Calculated properties

According to r²SCAN, a Zn atom (neighbours O at 1.91, 2.04 and 2.04 Å; H at 1.71 Å; nearest metal Zn at 2.78 Å; 1.71 Å from the defect) at an O vacancy holding two H (charge +2; as one H on metal and a hydroxyl; the missing O was bonded to 1 In, 1 Ga and 2 Zn; nearest metals Zn at 1.8 Å, Zn at 2.0 Å, Ga at 2.2 Å, In at 2.9 Å and Zn at 3.3 Å) in amorphous phase of In-Ga-Zn-O with 2:1:2 cation stoichiometry (remark: not checked against measurements; a learned potential made the glass; without the cell's charged background, about 0.2 eV higher per unit of positive charge; with the core hole its sign may differ) has an initial-state chemical shift of the Zn 1s binding energy from its mean in the defect-free film of 0.79 eV and an initial-state zinc 1s core-electron binding energy minus that of the same atom without the defect of 0.60 eV.

According to r²SCAN+rVV10, polar Pca2₁ Hf$_{0.5}$Zr$_{0.5}$O$_{2}$ with cation-site Ta and anion-site N fractions of 6.25% and 3.12% respectively (zero stress, single Hf$_{15}$Zr$_{15}$Ta$_{2}$O$_{62}$N$_{2}$ SQS, homogeneous polarization switching via the tetragonal phase) has a mean displacement of the anion sublattice relative to the cation sublattice of 0.568 Å and an anion effective charge Z$_{eff}$ averaged over its displacement of -1.96 e.

According to harmonic transition-state theory on rev-vdW-DF2, the decomposition of surface-bound CH$_{3}$CH to surface-bound CH$_{3}$ and CH on silicon-terminated NiSi$_{2}$(111) (remark: this method missed its lab check on barriers) has a log10(k$_{f}$/s⁻¹) at 200 °C of -7.9, a log10(k$_{f}$/s⁻¹) at 300 °C of -4.2, a log10(k$_{f}$/s⁻¹) at 400 °C of -1.6 and a 300 °C reverse rate constant per site at unit coverages, log10(k/s⁻¹) of -5.5.

At the CCSD(T)//ωB97X-D3(BJ) level, the gas-phase dissociation ZnEt(NHMe) → Zn(NHMe) + C2H5 (remark: not checked against measurements) shows a BDE at 0 K of 3.13 eV.

At the HSE06 on r²SCAN geometries level, a Ga atom (with a share of the trapped electrons; neighbours O at 1.85, 1.91 and 1.93 Å; nearest metal In at 2.60 Å; 2.54 Å from the defect) at interstitial H (charge -1; as a hydroxyl; nearest metals Ga at 2.5 Å, In at 2.6 Å, In at 2.8 Å, In at 2.8 Å and In at 3.1 Å) in amorphous InGaZnO4 of low density (5.24 g/cm³) (remark: such values missed their lab check; a learned potential made the glass; metals trap two of the electrons, and in HSE06 such forms are almost never as stable as charge +1) shows a gallium-71 quadrupolar coupling C_Q of -27.8 MHz and a quadrupolar asymmetry of 0.47.

At the r²SCAN-D4/SMD//B3LYP-D4 level, the aqueous-phase attack of the OH⁻ ion that cleaves the Si–N bond of Si(NH$_{2}$)$_{2}$F-NHSiH$_{3}$ (a cluster representing silicon nitride) (with 2 extra explicit water molecules and 1 M etchant, via an associative route) (remark: this method missed its lab check) shows a Gibbs energy change ΔG for forming the prereaction complex from the separated reactants at 25 °C of 22.9 kJ/mol, a Gibbs free energy of the first transition state (Si-O bond formation and H transfer) relative to the separated reactants at 25 °C of 46.5 kJ/mol, a relative Gibbs energy of intermediate 1 (adduct, 25 °C, separated reactants = 0) of -15.0 kJ/mol, a ΔG‡(TS2, H transfer) measured from the separated reactants at 25 °C of 15.4 kJ/mol, a Gibbs energy ΔG of the 2nd intermediate (addition complex) relative to the infinitely separated reactants at 25 °C of 15.1 kJ/mol and a G$_{rel}$ of the 3rd TS (Si–N bond scission with H transfer, T = 25 °C, zero at isolated reactants) of 17.8 kJ/mol.

According to ωB97M-V//ωB97X-D3(BJ), the gas-phase dissociative electron attachment e⁻ + As(SiH3)2 → As(SiH3) + SiH3⁻ (remark: not checked against measurements) has a thermodynamic threshold (T = 0 K) of 1.24 eV.

According to HISS, Os$_\text{Si}$ in alpha-quartz SiO$_{2}$ [P3$_{2}$21] (μ$_{tot}$(q = -1) = 3 μB, μ$_{tot}$(q = -2) = 2 μB, q = -1 in a metastable atomic configuration) (remark: such values missed their lab check) has a vertical PL energy, conduction band electron captured by the defect at q = -1 of 1.43 eV, a vertical electron photoionization energy of the defect in charge state -2 of 4.20 eV, a vertical PL energy, valence band hole captured by the defect at q = -2 of 4.78 eV and a vertical photoionisation energy for hole release from charge state -1 of 7.54 eV.

According to PW6B95-D3(BJ)//ωB97X-D3(BJ), the gas-phase reaction Hf(CH3O)(MeCp)2(CH3) + SiH3NHSiH3 → Hf(N(SiH3)2)(CH3O)(MeCp)2 + CH4 (second reactant: a molecular model of an imide bridge; surface modeled: silicon nitride) (remark: not checked against measurements) has a 298 K reaction enthalpy of -138.0 kJ/mol.

At the rev-vdW-DF2 level, the loss of one I atom from adsorbed SiHI$_{3}$ to the Ni/Si-terminated NiSi(111) surface, leaving SiHI$_{2}$* and I* (remark: this method missed its lab check; the saddle is mainly another motion than the bond's breaking; further bonds break past the saddle) shows an energy barrier for the surface reaction from the adsorbed initial state of 0.08 eV and an E$_{TS}$ − E(gas-phase reactant) of -0.72 eV.

According to BEEF-vdW on rescaled rev-vdW-DF2 geometries, O in place of one N atom in the top plane of the TiN(100) surface (remark: the same calculation in rev-vdW-DF2 missed its lab check on pure metals; reference state: run without spin, though it may be magnetic) has an E$_{segr}$ from a like site at 4.3 Å depth to this site (negative if exothermic) of -0.54 eV.

At the scalar-relativistic MP2 level, the oxygen–magnesium neutral-atom pair in isolation (lowest-lying state found, measured from the free-atom dissociation limit) (remark: not checked against measurements) shows an energy relative to the separated atoms at R = 1.3 Å of 3.173 eV.